Calculated properties

crystal & space group & system & method & remark & result \\
\hline
monoclinic HfO2 & P21/c & C on O's site next to Si on Hf's site, charge +2, at a 3-fold site of O, C1 symmetry, local vibrational mode: the 2nd highest of 2 & r2SCAN meta-GGA & its lab check passed, but had no case like this; may lie within the host's longitudinal optical band & harmonic isotope shift ν(¹³C) − ν(¹²C) for substitution of the defect C atom -16.1 cm^-1; change in harmonic wavenumber when the defect's silicon-28 atom is replaced by silicon-30 -2.3 cm^-1; ¹⁶O → ¹⁸O isotope shift of the harmonic frequency for an O atom 1.43 Å from the defect C atom -14.2 cm^-1 \\
(01-12) surface of α (corundum, R-3c) Al2O3 & - & with water at a chemical potential of -1.5 eV from a free molecule's energy at 0 K, lowest termination found & r2SCAN+rVV10 & not checked against measurements & water coverage 8.2 H2O per nm² \\